First-principles data

Gd2MgHfO6 (P21/m)
functional: HSE06
theoretical smallest direct band-gap energy E_g,dir: 6.17 eV

Nb2VN3 (P-62m)
functional: r²SCAN
volume per atom: 10.1 Å³/atom

LaPrSn6 (P4/mmm), (112) face
functional: RPBE
DFT-RPBE adsorption energy E_ads of H: 0.46 eV
RPBE-calculated adsorption energy E_ads for CO: -0.48 eV
H adsorption energy minus CO adsorption energy (RPBE): 0.94 eV

AgBiCu23As7S32 (P-42m)
functional: r2SCANh
net magnetic moment μ: 0.00 μB/atom

BaLuAuSe3 (Cmcm)
functional: r²SCAN
electronic part of the relative permittivity at the r²SCAN level: 7.27

Cs3Bi7O9Te3 (P6_3), neutral vacancy on the Bi sublattice, Bi-rich
functional: r²SCAN
ΔE_f: 1.53 eV

NbPtAl (P6_3/mmc), neutral vacancy on the Pt sublattice, Pt-rich
functional: r²SCAN
ΔE_f: 2.97 eV

Hg4Cd5Se4S5 (C222)
functional: r2SCAN+rVV10
theoretical energy gap: 0.46 eV